DFT results

According to r2SCAN+rVV10, Pb3GeTe4 (space group I-43m) (remark: without LO-TO splitting) has a top zone-centre optical mode of 150 cm^-1.
According to r2SCAN meta-GGA, NiTiTe2 (space group P-3m1) (no spin) has a K_0 of 93 GPa.
According to r2SCAN+rVV10, Pt3B8S14 (space group P-3) has a modulus of rigidity of 26 GPa and a Young's modulus E of 67 GPa.
According to r2SCAN meta-GGA, the (10-10) facet of Ti3GaC2 MAX phase has a work function of 3.9 eV.
According to GGA-PBEsol, LiTi4N4 (space group I4/mmm) has a modulus of rigidity of 132 GPa and a Young's modulus E of 319 GPa.
At the r2SCAN+rVV10 level, MgBi2 (space group Pnnm) shows a mean atomic volume of 30 Å^3/atom.
At the r2SCAN meta-GGA level, Sc6HfZr6TaN16 (space group R-3m) shows a mean atomic volume of 12 Å^3/atom.
According to r2SCAN+rVV10, Sb4O4BrF3 (space group P-1) has a mean atomic volume of 18 Å^3/atom.